First-principles data

Formula; Symmetry; System; Theory; Result
chromium aluminum carbide MAX phase; P63/mmc; (20-23) slab, without spin polarization; LDA; surface energy 2.8 J/m2
BaGe4O9 (barium tetragermanate); P321; -; HSE06; calculated band gap 5.2 eV
Nb3Sc11O24; P1; vanadium dopant on a Sc site; the study of a defect (r2SCAN, against HSE06's band edges); defect's formation energy in mid-gap, under the growth that favours it -0.19 eV
ScGe (scandium monogermanide); Cmcm; (101) slab; r2SCAN+rVV10; surface energy 1.3 J/m2
Hf2S (dihafnium sulfide); P63/mmc; (0001) slab; r2SCAN; surface energy 1.5 J/m2
Au4K3; Cmcm; -; r2SCAN; calculated band gap 0.0 eV
Ca3GeN3; R-3; -; r2SCAN, without spin-orbit coupling, over all directions; mean electron mass 0.86 m_e
InAsS4; I-4; I on S's site; r2SCAN+rVV10, against HSE06's band edges; "defect's donor level, below the conduction-band bottom 1.33 eV; defect's acceptor level, above the valence-band top 1.63 eV; defect's deepest level, from the nearer band edge 1.33 eV"
In7Ag16SbB8S32; P1; without spin polarization; HSE06; volume 20 Å³/atom
SrTe2S; P-421m; -; r2SCAN+rVV10; energy of formation -0.9 eV/atom
SnBa24Ge7O40; I-4m2; -; r2SCANh; calculated band gap 3.9 eV
Cu2Pt3Ba; P6/mmm; (21-32) slab; r2SCAN; work function 3.8 eV
Ca12ThTi11(BO3)24; P-1; -; r2SCAN; energy of formation -3.1 eV/atom
InEu3O; Pm-3m; -; PBEsol; energy to lift an f electron into the empty bands, in the Hubbard-I limit 0.7 eV
Ga2NiZr6; P-62m; -; r2SCAN+rVV10; "density 6.96 g/cm³; energy above competing phases 13 meV/atom; cohesive energy 5.66 eV/atom; states at Fermi level 1.06 per eV per atom"
Sc2Li2B2TeO10; P21/c; -; r2SCAN; energy of formation -2.6 eV/atom
K2Si; R-3m; (10-11) slab; r2SCAN+rVV10; work function 1.9 eV
Sc4TlSe3; R-3m; -; r2SCAN; calculated band gap 0.0 eV
Y2OS2; P21/c; -; r2SCAN+D4; "shear modulus 48 GPa; Young's modulus 123 GPa"
Pd5ScP; P4/mmm; -; r2SCAN; volume 15 Å³/atom
K2TiSi3O9; P63/m; -; DD-r2SCANH; excess of the least direct gap over the band gap by DD-r2SCANH 0.00 eV
CdIBr; R3m; (10-17) slab; r2SCAN+rVV10; surface energy 0.2 J/m2
SrMn3P3O12; Imma; neutral Mn vacancy; r2SCAN+U; change of the net moment by a vacancy 5 μB
Bi2Mn2Ca; P-3m1; (0001) slab, slab: large; r2SCAN; adsorption energy of CH3 by r2SCAN 0.14 eV